First-principles data

At the DFT (r2SCAN) level, PdLi<sub>2</sub>Sb [F-43m, no. 216] shows a volume per atom of 15.9 Å³ per atom. According to DFT (r2SCAN), Cr<sub>3</sub>Tl<sub>2</sub>RbO<sub>12</sub> [C2/m, no. 12] has a volume per atom of 17.1 Å³ per atom. At the r2SCAN+rVV10 level, CsHS [P4/nmm, no. 129] shows a volume per atom of 25.7 Å³ per atom. According to r2SCAN+D4, RhSe<sub>3</sub> [C2/m, no. 12] has a volume per atom of 21.6 Å³ per atom. According to r2SCAN+rVV10, CdCuRbI<sub>6</sub> [P2, no. 3] has a volume per atom of 41.7 Å³ per atom. According to DFT (r2SCAN), WScC<sub>2</sub> [P6<sub>3</sub>/mmc, no. 194] has a volume per atom of 11.1 Å³ per atom. At the DFT (r2SCAN) level, TaB<sub>2</sub>PO<sub>8</sub> [R3, no. 146] shows a volume per atom of 15.6 Å³ per atom. According to r2SCAN+D4, ScHO [F-43m, no. 216] has a volume per atom of 9.7 Å³ per atom. According to DFT (r2SCAN), FeTl<sub>2</sub>IF<sub>4</sub> [P4/mmm, no. 123] has a volume per atom of 20.5 Å³ per atom. According to hybrid DFT (HSE06), HgCaO<sub>2</sub> [R-3m, no. 166] has a volume per atom of 17.5 Å³ per atom. According to r2SCAN+rVV10, Hg<sub>2</sub>MgCl<sub>2</sub> [P-3m1, no. 164] has a volume per atom of 25.8 Å³ per atom. According to r2SCAN+D4, MoPoO4(SeO3) [P3m1] has a volume per atom of 14.8 Å³ per atom.